DFT results

[GFN1-xTB (tight binding)] orthorhombic NbW2MoS8 (space group Pmm2), neutral sulfur-site vacancy (V_{S}) (next to 2 Mo and 1 W), cell size N_atoms = 24: density of states within about 0.4 eV of the Fermi energy = 0.348 states/eV per atom
[PBE] Sn2Ge6TeSSe6 (space group Cm): harmonic mean of the directional hole effective masses = 0.428 m0